| Crystal | Symmetry | Case | Method | Remark | Result |
|---|---|---|---|---|---|
| interstitial Mo in amorphous Y2O3 | - | defect charge +1, E_F at mid-gap, mean over cells (lowest-energy site in each) | r2SCAN meta-GGA | not checked against measurements; a learned potential made the glass; the glass settled further in some cells | solution energy (against bulk Mo) 2.18 eV; solution energy (against a free Mo atom) -3.43 eV |
| HfB2 | P6/mmm | Si on B's site | RPBE on r2SCAN geometries | not checked against measurements; may not be converged with the cell's size | solution energy (against bulk Si and bulk B) 2.69 eV |
| a-GeS2 | - | one HF molecule, most stable site in a single supercell, center 2.52 Å from the nearest unperturbed host atom, shortest guest–host distance d(H–S) = 1.92 Å | PBE0-D3(BJ) on r2SCAN+rVV10 geometries | not checked against measurements; a learned potential made the glass | solution energy (from the free gas, negative if bound) -0.60 eV |
| platinum dialuminide | Fm-3m | substitutional Na impurity at the Pt site | RPBE on r2SCAN geometries | not checked against measurements | solution energy (against bulk Na and bulk Pt) 4.45 eV |
| an extra Co atom in densified amorphous SiO2 | - | charge +2, Fermi level at mid-gap, mean over cells' lowest sites | r2SCAN meta-GGA | not checked against measurements; the glass is a bond-switching model | solution energy (against bulk Co) 3.42 eV; solution energy (against a free Co atom) -1.21 eV |
| interstitial Mg in amorphous Y2O3 | - | in the 0 charge state, mean over the most stable site of each cell | r2SCAN+rVV10 on r2SCAN geometries | not checked against measurements; a learned potential made the glass; charge or spin leaves the guest in some cells | solution energy (against bulk Mg) 0.20 eV; solution energy (against a free Mg atom) -1.62 eV |
| OsAl | Pm-3m | substitutional Ag impurity at the Os site | RPBE on r2SCAN geometries | not checked against measurements | solution energy (against bulk Ag and bulk Os) 0.56 eV |
| TiSi2 | Fddd | Cd on Si's site, rich limits set by the pure elements or spontaneous vacancies, ignoring other compounds | PBEsol on r2SCAN geometries | not checked against measurements | solution energy (Ti-rich, Cd from bulk Cd) 1.43 eV; solution energy (Si-rich, Cd from bulk Cd) 2.43 eV |